First-principles data

crystal, space group, case, functional, remark, result
WTiSi2C4, "P3m1, No. 156", "substitutional Sn impurity at the Si site (Sn(Si)) (site 2 of 2), 25% Sn doping", LDA, -, density of states within about 0.4 eV of the Fermi level 0.288 states/eV per atom
inverse trirutile WV2O6, -, "substitutional Se impurity at the vanadium site (Se(V)), substitution level 1/8", vdW-DF-cx, -, density of states within about 0.4 eV of the Fermi level 0.465 states/eV per atom; spin polarisation near the Fermi level 62.26 %; net spin moment of the cell 14.3 μB; largest spin moment on one atom 1.817 μB
Ta2Mo2S5Se3, "P3m1, No. 156", -, LDA, -, density of states within about 0.4 eV of the Fermi level 0.371 states/eV per atom
Ba3LaTi4O12, P4/mmm, "Sr substituting for Ba (site 2 of 3), 1 in 6", r2SCAN, -, density of states within about 0.4 eV of the Fermi level 0.198 states/eV per atom
Y3AlO, R-3m, -, PBEsol, -, density of states within about 0.4 eV of the Fermi level 0.563 states/eV per atom
rock-salt titanium(IV) carbide, -, "substitutional Ca impurity at the Ti site (Ca(Ti)), substitution level 1/16", optPBE-vdW, -, density of states within about 0.4 eV of the Fermi level 0.234 states/eV per atom
ZrAu2Ga, "Fm-3m, No. 225", -, optB88-vdW, -, density of states within about 0.4 eV of the Fermi level 0.391 states/eV per atom
Ca2HfTaN4, "P2/m, No. 10", -, r²SCAN+SOC, -, density of states within about 0.4 eV of the Fermi level 0.198 states/eV per atom
Nb2CoAl3, "P6_3/mmc, No. 194", -, r2SCAN, -, density of states within about 0.4 eV of the Fermi level 0.657 states/eV per atom
TiTa3Nb2C3, "P3m1, No. 156", "substitutional W impurity at the Ta site (W(Ta)) (site 1 of 3), substitution level 1/12", PBEsol, -, density of states within about 0.4 eV of the Fermi level 0.502 states/eV per atom
TiRhSi, "Pnma, No. 62", -, HSE06, -, density of states within about 0.4 eV of the Fermi level 0.544 states/eV per atom; shear modulus (Hill average) 105.5 GPa; Young's modulus (Hill average) 271.2 GPa; Poisson's ratio (Hill average) 0.285; longitudinal speed of sound in a polycrystal 7.083 km/s; transverse speed of sound in a polycrystal 3.884 km/s
Ca5Ir3O12, P-62m, "H substituting for O (5-fold site), 1 in 24", BEEF-vdW, "doubtful: the average over energy may be far from the value at the Fermi level itself, and can even change the other way", density of states within about 0.4 eV of the Fermi level 0.506 states/eV per atom
SnPtS2Te2, "P3m1, No. 156", -, rev-vdW-DF2, -, density of states within about 0.4 eV of the Fermi level 0.296 states/eV per atom
Y6As2SbBi3, "P-1, No. 2", "substitutional Ca impurity at the Y site (Ca(Y)) (next to 3 As and 3 Bi), substitution level 1/18", HISS, -, density of states within about 0.4 eV of the Fermi level 0.121 states/eV per atom
Hf6Ta2Si2GeC, "C2, No. 5", -, PBEsol, -, density of states within about 0.4 eV of the Fermi level 0.405 states/eV per atom; shear modulus (Hill average) 116.0 GPa; Young's modulus (Hill average) 284.1 GPa; highest zone-centre vibration of the computed cell 390.5 cm⁻¹; energy of mixing from Hf3TaSiGe and Hf3TaSiC in the Aem2 structure 53.58 meV/atom; Poisson's ratio (Hill average) 0.225
LiIrBi2O6, "R3, No. 146", -, SG4, -, density of states within about 0.4 eV of the Fermi level 0.468 states/eV per atom
La3Pt4Zn4, "C2/m, No. 12", "neutral La vacancy (V(La)) (12-fold site), supercell size: 33 atoms", PBEsol, -, density of states within about 0.4 eV of the Fermi level 0.494 states/eV per atom
V4AgTe8, "I-4m2, No. 119", "substitutional S impurity at the Te site (S(Te)) (4-fold site), substitution level 1/16", r2SCAN, -, density of states within about 0.4 eV of the Fermi level 0.517 states/eV per atom; spin polarisation near the Fermi level 43.87 %; net spin moment of the cell 13.73 μB; largest spin moment on one atom 1.928 μB
Hf3Zr3CN3, "Cm, No. 8", "substitutional Bi impurity at the Hf site (Bi(Hf)) (next to 3 N), substitution level 1/9", PBEsol, -, density of states within about 0.4 eV of the Fermi level 0.454 states/eV per atom
Sr2CuFeO3S, P4/nmm, "Y substituting for Sr (9-fold site), 25% Y", LDA, -, density of states within about 0.4 eV of the Fermi level 0.387 states/eV per atom; spin polarisation near the Fermi level -68.58 %; net spin moment of the cell 7.229 μB; largest spin moment on one atom 3.168 μB
Hf4O, "Pm-3m, No. 221", "substitutional Ti impurity at the Hf site (Ti(Hf)) (14-fold site), substitution level 1/32", r²SCAN+D3(BJ)+SOC, -, density of states within about 0.4 eV of the Fermi level 0.681 states/eV per atom
Mg2ZnCdS3Se, P4/mmm, -, PBEsol, -, density of states within about 0.4 eV of the Fermi level 0.093 states/eV per atom; shear modulus (Hill average) 45.01 GPa; Young's modulus (Hill average) 113.8 GPa; elastic constant C11 142.4 GPa; elastic constant C12 50.68 GPa; elastic constant C13 47.86 GPa
ordered YAs0.75Sb0.25, "Cmmm, No. 65", "substitutional Te impurity at the Sb site (Te(Sb)), substitution level 1/4", r²SCAN+SOC, -, density of states within about 0.4 eV of the Fermi level 0.119 states/eV per atom
MoVS2Se2, "P-6m2, No. 187", "neutral vanadium-on-Mo antisite defect, supercell size: 24 atoms", rev-vdW-DF2, -, density of states within about 0.4 eV of the Fermi level 0.543 states/eV per atom; spin polarisation near the Fermi level -14.62 %; net spin moment of the cell 2.691 μB; largest spin moment on one atom 0.653 μB
Nb4W3C3N4, P3m1, "As substituting for N (site 4 of 4), 8.33% As", HSE06, -, density of states within about 0.4 eV of the Fermi level 0.151 states/eV per atom
MgTi, "P4/nmm, No. 129", -, PBEsol, -, density of states within about 0.4 eV of the Fermi level 0.683 states/eV per atom
ScAuIn, "P-62m, No. 189", -, PBEsol, -, density of states within about 0.4 eV of the Fermi level 0.417 states/eV per atom
ordered Zr3In0.25Al0.75, "P4/mmm, No. 123", -, SOGGA, -, density of states within about 0.4 eV of the Fermi level 0.919 states/eV per atom
Ti15VMo8Co8, F-43m, -, rMS-RPBEl, -, density of states within about 0.4 eV of the Fermi level 0.817 states/eV per atom
Au2Al, I41/amd, "neutral Au-on-Al antisite, 30-atom cell", MS-B86bl, -, density of states within about 0.4 eV of the Fermi level 0.323 states/eV per atom
NbMo3S8, "Cm, No. 8", -, HSE06+D3(BJ), -, density of states within about 0.4 eV of the Fermi level 0.205 states/eV per atom
Ca2Zn3, Immm, "Al substituting for Zn (site 1 of 2), 8.33% Al", r2SCAN, -, density of states within about 0.4 eV of the Fermi level 0.479 states/eV per atom